First-principles data

- the reaction SiH4* → SiH3* + H* on Si-terminated IrSi(011) (axes b < a < c) precovered with 5.7 F per nm², 1.57 nm² cell: harmonic transition-state theory on optB88-vdW//rev-vdW-DF2 (remark: the same calculation in rev-vdW-DF2 missed its lab check on clean surfaces' barriers; the surface itself rearranges; an adsorbed state may be short-lived; the layer rearranges into a lower form than its reference; the layer has a lower arrangement that the search missed; the saddle has no imaginary mode on a rigid slab; may be too fast, as any rise to the separated fragments isn't counted) log10 of the reverse rate constant in s⁻¹ at 300 °C, per site at unit coverages 4.4